First-principles data

At the LC-ωPBE-D3(BJ)/SMD//B3LYP-D4 level, the aqueous oxidation of the Si-Si bond of SiH2(OH)-Si(SiH3)(GeH3)2 (a cluster model of SiGe) by peracetic acid (stepwise oxidative pathway, 1 M etchant, 3 added explicit waters) (remark: this method missed its lab check) shows a ΔG‡(25 °C, largest rise from reactants or any earlier minimum) of 96.8 kJ/mol and a decadic logarithm of the Eyring–Polanyi rate per bond in s⁻¹ at 25 °C with etchant at 1 mol dm⁻³ of -4.2.
According to r²SCAN-D4/SMD//B3LYP-D4, the aqueous cleavage of the Ti-N bond of Ti(OOH)(OH)2-NHTi(OH)3 (a cluster model of titanium nitride in peroxide) by HF (plus 3 explicit H2O, etchant conc. 1 M, route beginning with attachment of the incoming group to the metal) (remark: this method missed its lab check; the metal has fewer neighbors than in many solids, so may react far more easily than its film; the metal may hold too few waters; ωB97M-V's barriers on metals are below measured ones; forms with a further bridge, which can be much lower, were left out) has a ΔG‡(25 °C, largest rise from reactants or any earlier minimum) of 33.1 kJ/mol and a decadic logarithm of the Eyring–Polanyi rate per bond in s⁻¹ at 25 °C with etchant at 1 mol dm⁻³ of 7.0.
According to LC-ωPBE-D3(BJ)/SMD//B3LYP-D4, the Si-N bond-breaking step in wet etching of SiBN (modeled by the Si(NH₂)₃-NHBH₂ cluster) by liquid water (3 additional explicit water molecules, pure water, associative mechanism) (remark: this method missed its lab check; probably overstates the barrier, as another protonated group would leave first; ωB97M-V's Si-N barriers are far below those from measured etch rates) has an effective activation Gibbs energy at 25 °C (maximum rise above the lowest preceding minimum, reactants and off-path minima included) of 102.7 kJ/mol and a log10 of the Eyring rate constant per bond (s⁻¹) in pure water at 25 °C of -5.2.
According to PBE0-D3(BJ)/SMD//B3LYP-D4, the Si–N bond-breaking reaction between H₃PO₄ and Si(NH₂)₂F-NHSiH₃ (silicon nitride in the cluster approximation) under aqueous conditions (no further explicit waters, etchant at 1 mol/L, an alternative to the lowest path found, associative path) (remark: this method missed its lab check; ωB97M-V's Si-N barriers are far below those from measured etch rates) has a ΔG‡(25 °C, largest rise from reactants or any earlier minimum) of 49.3 kJ/mol.
At the ωB97M-V/SMD//B3LYP-D4 level, the oxidative attack of peracetic acid on the Ge–Si bond of GeH(SiH₃)₂–SiH₃ (a cluster mimicking SiGe) in aqueous medium (+3 explicit H2O, 1 M etchant, 1-step oxidation) (remark: this method missed its lab check; ωB97M-V's barriers for Ge and SiGe are far above those from measured etch rates) shows a ΔG‡(25 °C, largest rise from reactants or any earlier minimum) of 112.0 kJ/mol, a decadic logarithm of the Eyring–Polanyi rate per bond in s⁻¹ at 25 °C with etchant at 1 mol dm⁻³ of -6.8 and a base-10 logarithm of the second-order rate constant per bond in L/(mol·s) from the Eyring equation at 25 °C and infinite dilution of -6.8.
According to ωB97M-V/C-PCM//B3LYP-D4, the splitting of the silicon–hydrogen bond of Si(GeH₃)(SiH₃)(OH)–H (a cluster mimicking SiGe) by the HF₂⁻ anion in water (3 added explicit waters, c(etchant) = 1 mol/L, along the associative path) (remark: this method missed its lab check) has a ΔG‡(25 °C, largest rise from reactants or any earlier minimum) of 49.7 kJ/mol and a decadic logarithm of the Eyring–Polanyi rate per bond in s⁻¹ at 25 °C with etchant at 1 mol dm⁻³ of 4.1.
According to ωB97M-V/C-PCM//B3LYP-D4, Si-O bond breaking by H₃PO₄(aq) in SiO₂ modeled as a SiF₃-OSiH₃ cluster (3 added explicit waters, c(etchant) = 1 mol/L, along the associative path) (remark: this method missed its lab check) has a ΔG‡(25 °C, largest rise from reactants or any earlier minimum) of 56.8 kJ/mol and a decadic logarithm of the Eyring–Polanyi rate per bond in s⁻¹ at 25 °C with etchant at 1 mol dm⁻³ of 2.8.
According to ωB97M-V/SMD//B3LYP-D4, the aqueous cleavage of the Ge-Si bond of GeH-Si at a corner of a ten-atom cage cut from silicon and capped with H, as on a (111) face, with Si elsewhere (a cluster model of SiGe) by HF (direct mechanism with no adduct intermediate, 3 additional explicit waters, etchant concentration 1 mol/L) (remark: this method missed its lab check; ωB97M-V's barriers for Ge and SiGe are far above those from measured etch rates) has a ΔG‡(25 °C, largest rise from reactants or any earlier minimum) of 184.1 kJ/mol, a decadic logarithm of the Eyring–Polanyi rate per bond in s⁻¹ at 25 °C with etchant at 1 mol dm⁻³ of -19.5 and a base-10 logarithm of the second-order rate constant per bond in L/(mol·s) from the Eyring equation at 25 °C and infinite dilution of -19.5.